First-principles data

formula; functional; result
In0.375Ga0.625As0.75P0.25/In0.5Al0.3125Ga0.1875P interface, strained to GaAs (001); HSE06+SOC; "conduction band offset of In0.5Al0.3125Ga0.1875P with respect to In0.375Ga0.625As0.75P0.25 0.428 eV; valence band offset of In0.375Ga0.625As0.75P0.25 with respect to In0.5Al0.3125Ga0.1875P 0.673 eV; calculated band gap Eg of In0.375Ga0.625As0.75P0.25 1.10 eV; calculated band gap Eg of In0.5Al0.3125Ga0.1875P 2.20 eV"
CdTe/Zn0.125Cd0.875Se0.375Te0.625 on CdTe(001); HSE06+SOC; "conduction band offset of Zn0.125Cd0.875Se0.375Te0.625 with respect to CdTe -0.275 eV; valence band offset of CdTe with respect to Zn0.125Cd0.875Se0.375Te0.625 0.0691 eV; calculated band gap Eg of CdTe 1.27 eV; calculated band gap Eg of Zn0.125Cd0.875Se0.375Te0.625 1.06 eV"